DFT results

1. Cd3ZnMg2SeSTe4 (Cm, #8): HSE12s theoretical band-gap energy 1.96 eV